{"formula": "zinc-blende Ge₀.₅Si₀.₅", "sg": "F-43m", "case": "interstitial Al atom, ordered host, defect in charge state +1", "xc": "HSE06", "remark": "from a small supercell, whose images affect the defect strongly", "diagonal element of the isotropic on-site force-constant matrix of Al [eV/Å²]": 7.4}
{"formula": "4H-SiC", "sg": "P63mc", "case": "interstitial Al, 4H polytype, charge +3", "xc": "r²SCAN", "on-site force constant of Al along the softest direction [eV/Å²]": 31.2, "Al self-force constant in the principal direction of intermediate stiffness [eV/Å²]": 31.2, "largest eigenvalue of the on-site force-constant matrix of Al [eV/Å²]": 31.4}